First-principles data

the gas-phase dissociative electron attachment e⁻ + Sc(OMe)3 → Sc(OMe)2⁻ + OCH3 | CCSD(T)//ωB97X-D3(BJ) (remark: not checked against measurements) | thermochemical reaction threshold ΔE(0 K): 4.20 eV
gas-phase dissociative ionization e⁻ + TaCl4(NMe2) → TaCl4 + NMe2⁺ (rearranged) + 2 e⁻ | PBE0-D3(BJ)//ωB97X-D3(BJ) (remark: not checked against measurements) | thermochemical reaction threshold ΔE(0 K): 9.05 eV
the gas-phase dissociative electron attachment e⁻ + WCl5(NiPr2) → WCl5 + NiPr2⁻ | B2GP-PLYP-D3(BJ)//ωB97X-D3(BJ) (remark: not checked against measurements) | thermochemical reaction threshold ΔE(0 K): 1.63 eV
gas-phase dissociative electron attachment e⁻ + SnCl3(OEt) → SnCl2(OEt)⁻ + Cl | CCSD(T)//ωB97X-D3(BJ) (remark: not checked against measurements) | thermochemical reaction threshold ΔE(0 K): -0.23 eV
the gas-phase dissociative electron attachment e⁻ + AsMe2(OSiMe3) → AsMe(OSiMe3)⁻ + CH3 | B2GP-PLYP-D3(BJ)//ωB97X-D3(BJ) (remark: not checked against measurements) | thermochemical reaction threshold ΔE(0 K): 1.82 eV
the gas-phase dissociative electron attachment e⁻ + SbMe2(NHtBu) → SbMe(NHtBu)⁻ + CH3 | PBE0-D3(BJ)//ωB97X-D3(BJ) (remark: not checked against measurements) | thermochemical reaction threshold ΔE(0 K): 1.52 eV
gas-phase ion-pair formation e⁻ + MoCl4(thf)2 → MoCl4(thf)⁻ + THF⁺ + e⁻, thf: tetrahydrofuran | ωB97M-V//ωB97X-D3(BJ) (remark: not checked against measurements) | thermochemical reaction threshold ΔE(0 K): 7.27 eV
gas-phase dissociative electron attachment e⁻ + V(OH)(OEt)3 → V(OEt)3⁻ + OH | r2SCAN-D4//ωB97X-D3(BJ) (remark: not checked against measurements) | thermochemical reaction threshold ΔE(0 K): 3.61 eV
gas-phase ion-pair formation e⁻ + SbH(tBu)2 → SbH(tBu)⁻ + tBu⁺ + e⁻ | CCSD(T)//ωB97X-D3(BJ) (remark: not checked against measurements) | thermochemical reaction threshold ΔE(0 K): 7.62 eV
gas-phase dissociative electron attachment e⁻ + As(NHMe)3 → As(NHMe)2 + NHMe⁻ | CCSD(T)//ωB97X-D3(BJ) (remark: not checked against measurements) | thermochemical reaction threshold ΔE(0 K): 2.40 eV
gas-phase dissociative ionization e⁻ + HfH(NMe2) → HfH + NMe2⁺ (rearranged) + 2 e⁻ | ωB97M-V//ωB97X-D3(BJ) (remark: not checked against measurements; the spin-orbit correction may lower a closed shell slightly too much) | thermochemical reaction threshold ΔE(0 K): 9.77 eV
gas-phase electron-impact dissociative ionization of Co(CO)(NO)·py to neutral Co(CO)(NO) + pyridine⁺, with 2 electrons outgoing, py: pyridine | PBE0-D3(BJ)//ωB97X-D3(BJ) (remark: not checked against measurements) | thermochemical reaction threshold ΔE(0 K): 10.24 eV
gas-phase dissociative ionization e⁻ + Pt(MeCp)Me2(NH2) → Pt(MeCp)Me(NH2) + CH3⁺ + 2 e⁻ | ωB97M-V//ωB97X-D3(BJ) (remark: not checked against measurements) | thermochemical reaction threshold ΔE(0 K): 11.61 eV
gas-phase ion-pair formation e⁻ + SeMe(NiPr2) → SeMe⁻ + NiPr2⁺ (rearranged) + e⁻ | ωB97M-V//ωB97X-D3(BJ) (remark: not checked against measurements) | thermochemical reaction threshold ΔE(0 K): 4.88 eV
gas-phase dissociative ionization e⁻ + Sc(NH2)(OEt)2 → Sc(NH2)(OEt) + OEt⁺ (rearranged) + 2 e⁻ | r2SCAN-D4//ωB97X-D3(BJ) (remark: not checked against measurements) | thermochemical reaction threshold ΔE(0 K): 11.24 eV
dissociative attachment of an electron to an isolated CoCl2(thf) molecule to give atomic chlorine and a CoCl(thf)⁻ anion made up of loosely bound fragments, thf: tetrahydrofuran | PBE0-D3(BJ)//ωB97X-D3(BJ) (remark: not checked against measurements) | thermochemical reaction threshold ΔE(0 K): 3.46 eV